{"compound": "freestanding (101)-oriented HfO2 thin film 8 cation layers thick, cut from the ferroelectric orthorhombic Pca2_1 phase", "system": "polar c direction, ε∥ = -3% (biaxial), each 34 Å² cell carrying 1 extra OH⁻ on its positive surface and 1 extra H⁺ on its negative surface", "method": "r²SCAN+rVV10", "remark": "not checked against measurements; sensitive to the arrangement of H; the k-mesh can miss a band edge", "ionization energy at the positive polar face [eV]": 6.12, "VBM depth below the vacuum level of the negative polar face [eV]": 6.04, "P+ surface electron affinity [eV]": 1.85, "EA of the negatively polarized surface [eV]": 1.77, "calculated energy gap (counting any surface states) [eV]": 4.3}
{"compound": "freestanding (100)-oriented nonpolar Pbcn Hf0.5Zr0.5O2 thin film with a thickness of 6 cation layers", "system": "indexed with a = 4.9 Å, b = 5.7 Å, c = 5.2 Å, alternating Hf/Zr planes, -1.5% in-plane biaxial strain, unpassivated", "method": "HSE06 on r²SCAN+rVV10 geometries", "remark": "not checked against measurements; it may have no barrier to the lower form; only metastable; the k-mesh can miss a band edge", "ionisation potential referenced to the higher of the two faces' vacuum levels [eV]": 8.47, "ionisation energy on the lower-vacuum-level side [eV]": 7.99, "electron affinity (E_vac − EC), higher-E_vac face [eV]": 3.34, "depth of the conduction band minimum below the lower of the two surface vacuum levels [eV]": 2.86, "calculated energy gap (counting any surface states) [eV]": 5.1}
{"compound": "a free-standing (101) film of 8 cation layers cut from polar orthorhombic (Pca21) ZrO2", "system": "polar axis c, with 1 × (OH⁻ added on the positive face and H⁺ added on the negative face) per 37 Å² cell", "method": "r²SCAN+rVV10", "remark": "the same calculation in HSE06 missed its lab check; sensitive to the arrangement of H; the k-mesh can miss a band edge", "ionization energy (IE) from the bulk VBM at the face with positive polarization charge [eV]": 6.24, "ionisation potential from the bulk valence band maximum at the negatively polarised face [eV]": 6.19}